First-principles data

crystal, symmetry, method, DOS within ~0.2 eV of EF [states/eV per atom], spin polarization near EF [%], maximum site-projected spin moment [μ_B]
MoS2Te2V, "R3m, rhombohedral", rev-vdW-DF2, 0.326, -63.11, 0.674